cristobalite-like germanium diselenide (space group I-42d), -2.4% strain applied along the [100] axis by HSE06 => theoretical minimum direct energy gap 2.429 eV [lab value: unstrained GeSe2 (P21/c): band gap 2.5 eV (crystalline)]